Calculated properties

With PBE0-1/3, we obtain for Ag2MnWO6 in R3 a largest spin moment on one atom of 3.043 μB and a median energy of the optical transitions of 7.454 eV.

Calculations on CoBi2O6 in P-31m with hybrid DFT (HSE06) yield a largest spin moment on one atom of 2.740 μB.

Calculations on Cs2NaFeBr6 in Fm-3m with hybrid DFT (HSE06) (remark: not the ground state) yield a largest spin moment on one atom of 4.036 μB.

Calculations on MgMnSe2 in P-4m2 (P = 1.5 GPa) with TPSSh yield a largest spin moment on one atom of 4.415 μB.

With hybrid DFT (HSE06), we obtain for TiW2CrN4 in P3m1 (P3m1 atomic arrangement with 4% mixed pairs) a largest spin moment on one atom of 2.961 μB.

With rev-vdW-DF2, we obtain for manganese disulfide in P63mc (collinear uudd ordering) a largest spin moment on one atom of 2.720 μB, an energy relative to the parallel start of -2.238 meV per Mn atom and a density of states within about 0.4 eV of the Fermi level of 0.465 states/eV per atom. Experimentally, MnS2 (pyrite, Pa-3) has an ordered moment of 5 μB (for Mn).

Calculations on a freestanding sheet of cupric chloride (uniaxially strained in-plane by +2.4%, normal to a shortest lattice vector, remaining dimensions unchanged) with DFT (r2SCAN) yield a largest spin moment on one atom of 0.550 μB, an energy relative to the unstrained cell of 0.313 meV/atom and a uniaxial stress, positive in tension of 0.280 N/m.

Calculations on CsCrS2 in Immm (collinear AFM, moments changing sign from one (100) plane to the next) with DFT (r2SCAN) yield a largest spin moment on one atom of 2.406 μB and an energy relative to the ferromagnetic start of -47.28 meV per Cr atom.

With DFT (r2SCAN), we obtain for TaCoCu2Al4 in P4/mmm (remark: doubtful) a largest spin moment on one atom of 1.282 μB.

With PBEsol+SOC, we obtain for BiY2FeO6 in R3 (remark: not the ground state) a largest spin moment on one atom of 3.920 μB and a largest orbital moment on one atom, in size of 0.023 μB.

With HISS, we obtain for Ba2MnNiAs2N in P1 (spins up-up-down) a largest spin moment on one atom of 2.845 μB.

With DFT (r2SCAN), we obtain for AgVI4 in C2 a largest spin moment on one atom of 1.928 μB.